* Mg4Co2NiZn (space group R-3m): HSE03 net magnetic moment μ 0.4 μB/atom
* SrOsFeO₆ (space group P-31m): r2SCAN (remark: not the ground state) net magnetic moment μ 0.3 μB/atom